Simulation summary

IrB3(11-20) slab (P-6m2), 8.7 Å film / PBEsol / density of states within about 0.2 eV of the Fermi level 0.418 states/eV per atom